First-principles data

formula & symmetry & case & method & remark & result \\
\hline
ordered CoI$_{0.5}$BrCl$_{0.5}$ & #17 & - & r2SCAN+U+rVV10 & - & total magnetic moment per atom 0.00 μB/atom \\
Zr2N2S & P-3m1 & - & LDA & - & density 5.77 g/cm3 \\
HAsOBr$_{2}$ & #2 & - & r2SCAN+D4 & - & density 3.51 g/cm3; energy above the convex hull of competing phases 43 meV/atom \\
Re$_{2}$Sr$_{3}$O$_{7}$ & #139 & - & r2SCAN linear response, Monte Carlo & - & AFM transition temperature T_N from linear-response J$_{ij}$ 840 K \\
lithium indium oxide & #141 & - & r2SCAN+rVV10 & - & total magnetic moment per atom 0.00 μB/atom \\
MgIn2S4 & Imma & - & DD-RSH-CAM with spin-orbit coupling & - & computed energy gap 2.38 eV \\
ordered CsMgI$_{2.5}$Br$_{0.5}$ & #139 & - & rev-vdW-DF2 & - & total magnetic moment per atom 0.00 μB/atom \\
AgLuSe$_{2}$ & #19 & - & r2SCAN+rVV10 & - & average volume per atom 23.4 Å³/atom \\
Ba2Co2O5 & I4/mmm & - & r2SCAN & - & density 6.31 g/cm3; atomisation energy per atom 5.02 eV atom⁻¹; D(E$_{F}$) 0.303 per eV per atom \\
FeSrAsF & #129 & - & r2SCAN & - & shear modulus 39.8 GPa; tensile modulus 100 GPa \\
RuMnO$_{3}$ & #148 & - & HSE06 & - & average volume per atom 11.0 Å³/atom \\
Cu$_{2}$BiKO$_{4}$ & #123 & - & r2SCAN+rVV10 & - & maximum on-site magnetic moment 0.48 Bohr magnetons; magnetisation μ$_{0M}$ 0.00 T; energy change from FM to the most stable non-FM ordering -41.9 meV per magnetic atom \\
Re$_{2}$W$_{3}$Nb$_{3}$C$_{2}$ & #99 & no spin & r2SCAN & - & E$_{form}$ -0.31 eV atom⁻¹ \\
Li$_{2}$RbI$_{3}$ & #115 & - & r2SCAN+rVV10 & - & E$_{form}$ -1.48 eV atom⁻¹ \\
GdNaRb$_{2}$Cl$_{6}$ & #87 & - & r2SCAN & the magnetic order is undecided & maximum on-site magnetic moment 6.94 Bohr magnetons; magnetisation μ$_{0M}$ 0.27 T; energy change from FM to the most stable non-FM ordering 0.0 meV per magnetic atom \\
RuTiO$_{4}$ & #60 & - & r2SCAN+U & - & E$_{form}$ -2.25 eV atom⁻¹ \\